formula	symmetry	case	functional	remark	result	experimental value
orthorhombic Cd4 Mg1 S1 Se4	Imm2, #44	-	PBE+D4	-	calculated bandgap 0.94 eV	-
HfSiC2	P3m1	neutral C vacancy (next to 1 Hf and 3 Si), 32-atom cell, from the pure elements	PBEsol	doubtful: it includes the strain energy of another functional's geometry	E_form 1.68 eV	-
tetragonal ordered W0.5Mo0.5Si2	P4/mmm, #123	(110) surface, 6.8 Å thick layer	PBEsol	-	WF 4.33 eV	-
trigonal tellurium	P3_121, #152	(0001) surface, 8.0 Å thick layer	PBEsol	-	surface energy 0.75 J m⁻²	-
W2S3Se	Cm	-	PET-OMAD-S+D3(BJ) (machine-learned potential)	-	atomic volume 17.1 Å3/atom	-
monoclinic Cd2 Mg1 S1 Se2	P2_1, #4	-	HSE06@PBE	-	calculated bandgap 2.33 eV	-
Al2InAs3	Cmc21	-	PET-OMat-S (machine-learned potential)	-	atomic volume 25.3 Å3/atom	-
cubic Cu1 Ni3	Pm-3m, #221	-	WC	doubtful	mean density of states in a window of roughly ±0.2 eV centred on EF 1.211 states/eV per atom; avg. Fermi velocity vF 2.626 10⁵ m/s; near-EF spin polarization -60.09 %	-
monoclinic Al1 Se4 V1	P2/m, #10	-	optB86b-vdW	-	mean density of states in a window of roughly ±0.2 eV centred on EF 0.445 states/eV per atom; near-EF spin polarization 30.77 %; highest spin moment of any atom 0.321 Bohr magnetons	-
monoclinic Os1 Ru1	C2/m, #12	-	WC	-	mean density of states in a window of roughly ±0.4 eV centred on EF 0.726 states/eV per atom	-
trigonal O9 Sr3 Ti2 Zr1	P-3, #147	Ti-site Bi (Bi_Ti), 1 of 6 replaced	PW91	doubtful: it includes the strain energy of another functional's geometry	substitution energy E_sub 7.97 eV	-
beta-lithium metagallate	-	-	HSE06@PBE	-	calculated minimum vertical band gap 5.010 eV	band gap 5.2 eV
tetragonal As2 Co1 Mn1 Na2	P-4m2, #115	-	r2SCAN	-	mean density of states in a window of roughly ±0.4 eV centred on EF 0.556 states/eV per atom; near-EF spin polarization 1.19 %; highest spin moment of any atom 3.303 Bohr magnetons	-
monoclinic Al4 Ge1 O8	C2/m, #12	(001) surface, 7.6 Å thick layer	PBE	-	electron affinity χ 4.90 eV	-
TaNb3AsP3	Cm	(010) surface, 6.7 Å film	r2SCAN	-	calculated bandgap 0.00 eV	-
Al	Fm-3m	(111) surface, 11.7 Å film	PBEsol	-	WF 4.16 eV	work function 4.3 eV (single crystal, (111) face)
tetragonal iridium(IV) oxide	P4_2/mnm, #136	-	PBEsol	-	mean density of states in a window of roughly ±0.2 eV centred on EF 0.483 states/eV per atom	-
tetragonal moly disilicide	-	(001) surface, 11.8 Å thick layer	PBE	-	mean density of states in a window of roughly ±0.2 eV centred on EF 0.355 states/eV per atom	-
cubic tungstic oxide	Im-3, #204	-	PBE	-	lattice constant a 7.668 angstrom	-
tetragonal BaFe2As2	I4/mmm	(100) surface, 7.8 Å film	PBEsol	doubtful	surface energy 1.32 J m⁻²	-
hexagonal-diamond germanium	-	(0001) surface, 13.2 Å film with H-terminated surfaces	WC	-	ionization potential (IP) 4.14 eV	-
rhombohedral Au1 Pd1	R-3m, #166	Au-site Pt (Pt_Au), -0.5% (0001) biaxial strain ({111} of the parent cubic lattice), 1 out of 16 replaced	PBEsol	doubtful	mean density of states in a window of roughly ±0.4 eV centred on EF 0.732 states/eV per atom	-
3C-carborundum	-	neutral antisite Si on the C sublattice (Si_C), 54-atom simulation cell, Si-rich chemical potentials	SevenNet-0 (machine-learned potential)	-	E_form 3.39 eV	-
orthorhombic titanium monosilicide	Cmmm, #65	(100) surface, 14.5 Å thick layer	PBE	-	average nearest-neighbor distance 2.625 angstrom; film thickness (nucleus to nucleus) 12.78 angstrom; separation of the closest pair of atoms 2.595 angstrom	-